DFT results

Q: What does DFT (PBEsol) give for In3GaAs4 [P-4m2] (+1.5% biaxial strain in the (110) plane, other dimensions held)?
A: The lowest optical phonon at the zone centre (negative if imaginary) is 47.12 cm⁻¹.

Task: estimate the DFT (PBEsol) result for CuRuBa2N [P4/mmm] (remark: without LO-TO splitting).
Answer: highest zone-center phonon frequency 731 cm-1

Task: estimate the DFT (PBEsol) result for KRb3H4 [Cmmm] (remark: doubtful).
Answer: mean electron effective mass 0.48 m_e

Task: estimate the r2SCAN meta-GGA result for titanium aluminide [P4/mmm].
Answer: density of states within about 0.2 eV of the Fermi level 0.800 states/eV per atom

Task: estimate the DFT (PBEsol) result for CaPd2Ge2 [I4/mmm].
Answer: resistivity times mean free path, ρλ (along c) 11.75 10⁻¹⁶ Ω m²

Task: estimate the DFT (PBEsol) result for Cs4H4S2TeSe [Cm].
Answer: highest zone-centre vibration of the computed cell 2567 cm⁻¹ and energy of mixing from Cs2H2SSe and Cs2H2STe in the Pm structure 1.381 meV/atom

Task: estimate the DFT (PBEsol) result for ScSF [Pnma] (remark: without LO-TO splitting).
Answer: highest zone-center phonon frequency 393 cm-1

Q: What does PET-OMat-S (machine-learned potential) give for Co4Mn3Ge [I4/mmm] ((100) in-plane biaxial strain of -0.8%)?
A: The energy relative to the unstrained cell is 1.933 meV/atom and the mean in-plane stress, positive in tension is -3.392 GPa.

Task: estimate the MS0 result for LuCoSi [P4/nmm].
Answer: formation energy -0.68 eV/atom

Task: estimate the DFT (PBEsol) result for GaIr3V2 [P4/mmm].
Answer: lowest optical phonon at the zone centre (negative if imaginary) 68.05 cm⁻¹

Q: What does PET-OMat-S (machine-learned potential) give for Ga4AlN2As3 [R3m]?
A: The shear modulus (Hill average) is 39.82 GPa, the Young's modulus (Hill average) is 102.4 GPa, the elastic constant C11 is 127.1 GPa, the elastic constant C12 is 53.38 GPa, the elastic constant C13 is 44.47 GPa and the elastic constant C33 is 182.4 GPa.

Q: What does HISS give for W4HfSc [F-43m]?
A: The calculated band gap is 0.00 eV.